When monoclinic F6 In2 Ti1 (C2/m, No. 12) (under +1.5% shear between [001] and [010]) is calculated with DFT (LDA), the shear stress is 0.045 GPa.